Computed values

Within TASK, Ga substituting for Ti in ZrTiSe3Te (P3m1) (1 in 4) is found to have a density of states within about 0.4 eV of the Fermi level of 0.139 states/eV per atom. Within BLYP, CrN$_{4}$Ti$_{2}$Zr (R3m) is found to have a calculated band gap of 0.00 eV. Within rev-vdW-DF2, a sheet of Ga2SeS (R3m) (4 layers) is found to have a hole mass (harmonic mean over directions) of 3.585 m_e. Within MS1, a N dopant on an O site (6-fold site) in actinium oxide (Ac$_{2}$O$_{3}$) (P$\bar{3}$m1) (1 in 27) is found to have a calculated gap between filled and empty levels of 1.410 eV. A P dopant on a Sb site (site 3 of 3) in AsGa$_{2}$In$_{2}$Sb$_{3}$ (Pm) (1 in 12) was studied in r2SCAN, where its substitution energy equals -0.34 eV. Within r2SCAN+SOC, a neutral Y-site vacancy (6-fold site) in GaIr$_{4}$Y$_{4}$ (C2/m) (27-atom cell) is found to have a density of states within about 0.4 eV of the Fermi level of 0.595 states/eV per atom. Ag$_{3}$Se$_{8}$SnY$_{3}$ (R$\bar{3}$m) was studied in r2SCAN, where its lattice constant a equals 8.192 Å and its lattice constant c equals 19.70 Å. Within PBEsol, a neutral Zn-on-Mg antisite in MgCd2ZnS4 (I-4) (32-atom cell) is found to have a calculated widest gap near the Fermi level of 1.614 eV and a calculated gap between filled and empty levels of 1.614 eV.